Simulation summary

[HSE06-D3(BJ)//r2SCAN+rVV10 with a ωB97M-V cluster correction] H-terminated Si(111) (one H per surface Si atom), etch step (*Si)GeCl3 + HF(g) + H2O(g) → *SiH + GeCl3F(g) + H2O(g) (HF breaking the last Ge-Si back bond, with H2O as the proton's relay), in-plane cell area of 1.15 nm² (remark: r2SCAN+rVV10 missed its lab check on barriers): intrinsic activation barrier (referenced to the adsorbed reactants) = 3.03 eV, ΔE‡ measured from the separated reactants = 2.30 eV, ΔE‡_rev (adsorbed products → TS) = 2.44 eV
[HSE06-D3(BJ)//r2SCAN+rVV10] OH/H-terminated Ge(100)-(2×1) (one of each per dimer, all OH on one side of the row), etch step (*Ge)2(*GeH)Ge(OH) + HF(g) + H2O(g) → (*Ge)(*GeH)GeF(OH) + *GeH + H2O(g) (HF breaking the Ge-Ge back bond, with H2O as the proton's relay), Ge site (starting bonds O 1.80, Ge 2.44, Ge 2.45, Ge 2.52 Å) whose 2.44 Å bond is broken, cell area 1.28 nm² (remark: r2SCAN+rVV10 missed its lab check on barriers; a higher saddle may lie on the way): intrinsic activation barrier (referenced to the adsorbed reactants) = 2.29 eV, ΔE‡ measured from the separated reactants = 0.82 eV, ΔE‡_rev (adsorbed products → TS) = 1.26 eV
[r2SCAN+rVV10] α-cristobalite SiO2(101) terminated by 4.9 non-geminal single silanol groups per nm², reaction O-Zr(NMe2)3* + O3 → O-Zr(NMe2)2(NMeCH2-OOOH)* (oxidant's insertion; following O-H* + Zr(NMe2)4 → O-Zr(NMe2)3* + HNMe2; the grafted Zr is bonded to one O and one OH of the surface), surface supercell of 1.63 nm² (remark: not checked against measurements; a higher saddle may lie on the way; a lower path may exist; a spin crossing wasn't calculated; an electron probably moves on adsorption; its electronic state is in doubt; one determinant describes ozone poorly; other bonds change too; the starting surface has a lower form; the surface has already gained unpaired spins): transition-state energy relative to the adsorbed state = 1.24 eV
[r2SCAN+rVV10] β-Si3N4(0001) with 6.0 NH2 and 6.0 NH per nm², reaction Ta-N-H* + TaCl5 → Ta-N-TaCl4* + HCl (next cycle's ligand exchange; following N-H* + TaCl5 → N-TaCl4* + HCl and then N-TaCl4* + NH3 → N-TaCl3(NH2)* + HCl and then N-TaCl3(NH2)* + NH3 → N-TaCl2(NH2)2* + HCl and then N-TaCl2(NH2)2* + NH3 → N-TaCl(NH2)3* + HCl and then N-TaCl(NH2)3* + NH3 → N-Ta(NH2)4* + HCl; the grafted Ta is bonded to one NH of the surface), 1.50 nm² cell (remark: this method missed its lab check on barriers; a lower path may exist; the saddle may be that of another motion): transition-state energy above the adsorbed reactants = 0.71 eV, E(TS) − E(separated reactants) = -1.42 eV, reverse energy barrier starting from an intermediate = 0.29 eV, overall activation energy (maximum energy increase from any state to any later state, including desorption) = 1.12 eV